Computed values

hybrid DFT (HSE06) predicts that the (100) surface of As2 O4 Sr1 (No. 5) (terminated by 2 As, with 2 O beneath, from the bulk band edges) has an EA of 1.52 eV.

hybrid DFT (HSE06) gives the (0001) surface of S4 Se2 W3 (No. 156) (S-terminated, with W, S, S, W, S and Se beneath, from the bulk band edges) an EA of 4.07 eV.

hybrid DFT (HSE06) predicts that the (111) surface of half-Heusler TiRhSb (F-43m) (ending in Sb over Rh, from the bulk band edges) has an EA of 3.48 eV.

hybrid DFT (HSE06) gives the (100) surface of Cs1 Sb1 Se2 (No. 14) (CsSe-terminated, with Se beneath, from the bulk band edges) an EA of 2.52 eV.

DFT (r2SCAN) gives the (010) surface of BaAl2O4 (P212121) (ending in Ba2O2 over 2 Al, from the bulk band edges) an EA of 0.52 eV.

hybrid DFT (HSE06) predicts that the (110) surface of MgTa2O6 (P42/mnm) (ending in 2 O over O, from the bulk band edges) has an EA of 4.18 eV.

DFT (r2SCAN) gives the (100) surface of Ba3Zn6Si4TeO20 (C2/m) (ending in 3 O over BaZn2Te, from the bulk band edges) an EA of 3.20 eV.

hybrid DFT (HSE06) predicts that the (001) surface of chalcopyrite Ga<sub>0.5</sub>Al<sub>0.5</sub>P (terminated by half a layer of P, with GaAl beneath, from the bulk band edges) has an EA of 3.85 eV.

r2SCAN+U gives the (131) surface of O4 W1 Y1 (No. 65) (O-terminated, with YWO<sub>2</sub> beneath, from the bulk band edges) an EA of 3.17 eV.

DFT (r2SCAN) gives the (211) surface of strontium germanate (SrGeO<sub>3</sub>) (No. 221) (terminated by half a layer of O, with SrGeO beneath, from the bulk band edges) an EA of 5.69 eV.

hybrid DFT (HSE06) gives the (001) surface of La5Gd3O12 (P1) (ending in LaO2 over La2O, from the bulk band edges) an EA of 0.03 eV.

hybrid DFT (HSE06) predicts that the (100) surface of Cr2 F10 Xe1 (No. 2) (F-terminated, with XeF beneath, from the bulk band edges) has an EA of 6.55 eV.